Calculated properties

| Compound | Case | Method | Remark | Change in vacuum level on adsorption (after minus before) [eV] |
|---|---|---|---|---|
| a-Al<sub>2</sub>O<sub>3</sub> (7.2 OH/nm²) | intact adsorbed SiH2(NEt2)2, coverage 0.45 × 10¹⁴ cm⁻² | r2SCAN on r2SCAN+rVV10 geometries | one small patch, and a learned potential made the glass; the surface is metastable, as it has a lower form | -0.51 |